First-principles data

Al2 Cd2 S2 Se3 [P3̄m1, trigonal] (on the lattice of Mg2Al2S2Se3) was studied in HSE06+D3(BJ), where its computed smallest direct gap equals 1.875 eV and its hole mass (harmonic mean over directions) equals 0.447 m_e.
Ba2 Ni3 O8 [C2/m, monoclinic] was studied in DFT-PBEsol, where its computed smallest direct gap equals 0.389 eV.
Within PBE0, C2H6Se6 [P21/c] (-1.5% uniaxial strain along [010], other dimensions held) is found to have a computed smallest direct gap of 2.035 eV.
MgSiO₃ post-perovskite [Cmcm, orthorhombic] (-3% biaxial strain in the (001) plane, other dimensions held) was studied in DFT (LDA), where its computed smallest direct gap equals 5.908 eV. Experiment gives unstrained MgSiO3 (enstatite, Pbca) a band gap of 8.8 eV (300 K, normal-incidence specular reflectance).
Within vdW-DF-C09, Ge1 In2 O6 Zn1 [R3, rhombohedral] (-0.8% uniaxial strain along [0001]) is found to have a computed smallest direct gap of 1.628 eV.
Within DFT-PBEsol, Cd3 Mg2 Se4 Te1 [Imm2, orthorhombic] (on the lattice of Mg2Zn3Se4Te) is found to have a computed smallest direct gap of 1.139 eV.
SrCaWO5 [P1] was studied in mBJ, where its computed smallest direct gap equals 4.653 eV.
Al2 Se5 [C2/m, monoclinic] (at 1.5 GPa) was studied in rev-vdW-DF2, where its computed smallest direct gap equals 1.533 eV.